Formula	Space group	Theory	Result
C10H16N2S4	P-1	r2SCAN+rVV10 shifted to the HSE06 gap	direct absorption onset at α = 1 μm⁻¹ 4.08 eV; computed energy difference ΔE (absorption onset minus band gap) 0.06 eV; direct absorption onset at α = 10 μm⁻¹ 4.52 eV; absorption coefficient at 589 nm from direct transitions 0.00 per μm; η_max of an ideal 0.5 μm thick solar cell (direct transitions only) 0.0 %
CaNb2N4	Cmcm	r2SCAN	volume per atom 11.9 Å³/atom
La2VAgN	P4/mmm	r2SCAN	interband ε2 at 0.5 eV 26; interband ε2 at 0.75 eV 25; interband ε2 at 1 eV 23; interband ε2 at 1.25 eV 21; interband ε2 at 1.5 eV 19; interband ε2 at 2 eV 17
Y2Ni2In	Cmmm	r2SCAN	electric field gradient (EFG) Vzz at yttrium nuclei -1.80 ×10²¹ V/m²; EFG asymmetry parameter η at the Y site 0.35; electric field gradient (EFG) Vzz at nickel nuclei 5.06 ×10²¹ V/m²; EFG asymmetry parameter η at the Ni site 0.65; absolute value of the nuclear quadrupole coupling constant of nickel 19.8 MHz; maximum nickel nuclear quadrupole resonance (NQR) frequency 10.6 MHz
Ba2TiS4	P2_1/c	r2SCAN+rVV10	electric field gradient (EFG) Vzz at titanium nuclei -1.41 ×10²¹ V/m²; EFG asymmetry parameter η at the Ti site 0.66; absolute value of the nuclear quadrupole coupling constant of titanium 8.42 MHz; maximum titanium nuclear quadrupole resonance (NQR) frequency 1.72 MHz
LaYRu	P2_1/c	r2SCAN	electric field gradient (EFG) Vzz at ruthenium nuclei -3.74 ×10²¹ V/m²; EFG asymmetry parameter η at the Ru site 0.67; absolute value of the nuclear quadrupole coupling constant of ruthenium 41.6 MHz; maximum ruthenium nuclear quadrupole resonance (NQR) frequency 11.6 MHz
C11H20AuClN4O	P-1	r2SCAN+rVV10	electron effective mass me* along the a direction 0.55 mₑ; effective mass of electrons at an angle of 8° to [011] 7.2 mₑ
Sc4Hf3ZrN8	R-3m	r2SCAN	lightness (L*) 87; a* (CIELAB colour) -1; yellowness (b*) 95; CIE 1976 a,b chroma 95
V2MoO6	P4_2/mnm	r2SCAN+U	lightness (L*) 47; a* (CIELAB colour) -3; yellowness (b*) -11; CIE 1976 a,b chroma 11
C18H14F4I2N2S2	P-1	r2SCAN+rVV10	elastic tensor component C44 10.3 GPa; elastic tensor component C55 4.1 GPa; elastic tensor component C66 2.0 GPa; elastic tensor component C14 -1.0 GPa; elastic tensor component C15 -0.7 GPa; elastic tensor component C16 -0.8 GPa
C18H13ClN2O	P-1	r2SCAN+rVV10	electric field gradient (EFG) Vzz at oxygen nuclei -16.9 ×10²¹ V/m²; EFG asymmetry parameter η at the O site 0.14; absolute value of the nuclear quadrupole coupling constant of oxygen 10.5 MHz; maximum oxygen nuclear quadrupole resonance (NQR) frequency 3.13 MHz; electric field gradient (EFG) Vzz at chlorine nuclei 34.1 ×10²¹ V/m²; EFG asymmetry parameter η at the Cl site 0.13
BiMg2ZrO6	R3	r2SCAN	in-plane (ab) hole effective mass 4.7 mₑ; c-axis hole effective mass 6.8 mₑ
calcium tetraboride	P4/mbm	r2SCAN	reflectance at 450 nm 27 %; reflectance at 550 nm 28 %; reflectance at 633 nm 28 %; reflectance at 650 nm 29 %
InSn2GeTe4	P2/m	r2SCAN+rVV10	wavelength of the reflectance dip 510 nm; reflectance R(λ_dip) 67 %
MgZnSi2O6 orthopyroxene	-	r2SCAN + SOC	valence-band spin splitting 0.00 meV; valence-band spin-splitting coefficient α 0.00 eV Å; conduction band spin-splitting energy 0.00 meV; conduction-band spin-splitting constant α 0.00 eV Å
NaLuPdO3	C2/m	r2SCAN	Lu 5d electron count per atom (filled states) 1.2; mean energy of the filled lutetium 5d states measured from the valence band edge -3.84 eV; Lu 4f electron count per atom (filled states) 14; mean energy of the filled lutetium 4f states measured from the valence band edge -3.29 eV; Pd 4d electron count per atom (filled states) 8.5; mean energy of the filled palladium 4d states measured from the valence band edge -2.63 eV